## PdFe$_2$ in #15
DFT-PBEsol results
mean distance d$_{avg}$ of the 12 nearest atoms from the Fe site: 2.615 angstrom

## Fe$_3$Pd in #12
DFT-PBEsol results
mean distance d$_{avg}$ of the 12 nearest atoms from the Fe site: 2.591 angstrom